Computed values

| compound | case | theory | remark | net Bader charge of the reacting Pt atom at the TS [e] | net Bader charge of the reacting O atom at the TS [e] | net Bader charge of the reacting Mo atom at the TS [e] | net Bader charge of the reacting Cl atom at the TS [e] |
|---|---|---|---|---|---|---|---|
| bare Pt(111) surface | reaction [C4H7O]* + MoCl5 → Cl* + [C4H7O]MoCl4* at a full inhibitor layer of butanal (bound by butanal → C4H7O* + ½ H2; 5.4 per nm²), 1.67 nm² cell | r²SCAN+rVV10 | an unconfirmed saddle; the reference layer relaxed to a lower form | 0.09 | -1.21 | 1.92 | -0.48 |